DFT results

Q: What does DFT-LDA give for V<sub>2</sub>SnHf<sub>2</sub>Se<sub>10</sub> (P-3m1, no. 164)?
A: The orbital magnetic moment μ<sub>L</sub> of the most magnetic species is -0.012 Bohr magnetons and the Voigt-Reuss-Hill Poisson ratio ν<sub>VRH</sub> is 0.242.